Li5Ni3Ga4 (space group P-3m1) by r2SCAN meta-GGA -> theoretical E_gap 0.00 eV
tetragonal calcium silicon nitride (CaSiN₂) (space group I4̄2d, No. 122), gap: HSE06, wavelength: 589, thickness: 500 by r²SCAN with independent particles and HSE06's gap -> ε∞ (IPA) 4.35
CsVCl3 (space group P63/mmc), bands: r2scan by constrained RPA (on r²SCAN's bands without spin) -> Hubbard parameter U of the frontier d bands in the constrained random-phase approximation 4.9 eV, cRPA Hund's coupling J for the frontier d bands 0.43 eV, cRPA U/W ratio of the frontier d bands 1.42, interionic electron-transfer cost normalised to the hopping-induced spread of the orbitals 4.03
γ-InSe (space group R3m) by DD-r²SCANH with spin-orbit coupling -> offset of the lowest direct gap above the band gap computed with DD-r²SCANH 0.00 eV